When substitutional gold on the silver site (AuAg) in KAgSe (space group P4/nmm, tetragonal) (1 out of 8) is calculated with r²SCAN+SOC, the energy of substitution is 0.40 eV.
When a (001) slab of Pd6Au3In2Sb (space group Immm, orthorhombic) (thickness t = 19.3 Å) is calculated with DFT (LDA) (remark: doubtful: it includes the strain energy of another functional's geometry), the surface energy σ is 1.65 J/m2.
We ran DFT-HSE06 on TiAgIn (space group P63/mmc, hexagonal) and found that its electronic density of states near the Fermi level (within about 0.2 eV) is 0.630 states/eV per atom.
We ran DD-r²SCANH on substitutional chlorine on the oxygen site (ClO) (site 4 of 5) in Na2H4NiSe2O10 (space group P-1, triclinic) (1 out of 20) and found that its calculated highest occupied to lowest unoccupied eigenvalue gap is 3.654 eV, its total magnetic moment per cell is 5 Bohr magnetons and its maximum spin magnetic moment on a single atom is 1.831 Bohr magnetons.
We ran DFT-HSE06 on a neutral nitrogen vacancy (VN) (next to 3 Ca, 1 Ge and 2 Sn) in ordered CaSn0.75Ge0.25N2 (space group R-3m, rhombohedral) (32-atom cell, μi = μi(pure element)) (remark: doubtful: it includes the strain energy of another functional's geometry) and found that its defect formation enthalpy ΔHf is 2.52 eV.
When Ta3Co (space group Pm-3n, cubic) is calculated with MGGAC, the electronic density of states near the Fermi level (within about 0.4 eV) is 0.671 states/eV per atom.
When a thin (100)-oriented layer of Ta4Ga2C (ca. 7 Å thick, in the ordered crystal's own setting, outermost Ta sites occupied by Nb) is calculated with DFT (LDA), the electronic density of states near the Fermi level (within about 0.2 eV) is 0.756 states/eV per atom.
We ran DFT-r2SCAN on Hf3TiZr8N4 (space group C2/m) and found that its mean Hf–neighbor distance (2 nearest neighbors) is 2.176 Å and its mean Ti–neighbor distance (2 nearest neighbors) is 2.075 Å.
When a (010) slab of Y2FeNiGe4 (space group Amm2, orthorhombic) (thickness t = 4.1 Å) is calculated with DFT-PBEsol (remark: doubtful: the cells may differ in a second way, such as a distortion that only some of them made, so their differences needn't come from the stated change), the work function Φ is 3.75 eV.
We ran DFT-r2SCAN on SrRuSi2 (space group P21/m, monoclinic) and found that its unit-cell parameter a is 4.636 Å, its b is 4.040 Å, its lattice parameter c is 8.441 Å, its crystal density is 5.277 g/cm³, its average nearest-neighbour interatomic distance is 2.567 Å and its angle between the a and c axes of the conventional cell is 102.9 degrees.
We ran optB88-vdW on a neutral chlorine vacancy (VCl) (site 2 of 8) in W6PCl17 (space group Imm2, orthorhombic) (simulation box of 24 atoms) (remark: doubtful: the moment doesn't fit the electron count, so bands are partly filled on this k-mesh) and found that its total magnetic moment per cell is 0.503 Bohr magnetons and its maximum spin magnetic moment on a single atom is 0.117 Bohr magnetons.
We ran PET-OMAD-S (machine-learned potential) on a (110) slab of L21 ScCu2Ga (thickness t = 6.5 Å) and found that its surface energy σ is 1.45 J/m2.
We ran DFT-r2SCAN on Ti6CoCu5 (space group C2/m, monoclinic) (remark: doubtful) and found that its lowest zone-centre optic mode frequency (negative when imaginary) is -26.43 1/cm.
We ran DFT-PBEsol on ordered ZnS0.75Te0.125Se0.125 (space group Pm, monoclinic) and found that its mean Te–neighbor distance (4 nearest neighbors) is 2.535 Å and its mean Se–neighbor distance (4 nearest neighbors) is 2.414 Å.
We ran r²SCAN+D3(BJ) on the (010) surface of PdCu5Zn6 (space group Cmmm) (17.2 Å film) and found that its work function Φ is 4.56 eV.
We ran HSEsol on substitutional copper on the palladium site (CuPd) in Co3PdN (space group Pm-3m, cubic) (1 out of 8) and found that its electronic density of states near the Fermi level (within about 0.4 eV) is 0.184 states/eV per atom, its spin polarization around the Fermi energy is -64.68 %, its total magnetic moment per cell is 46.84 Bohr magnetons and its maximum spin magnetic moment on a single atom is 2.008 Bohr magnetons.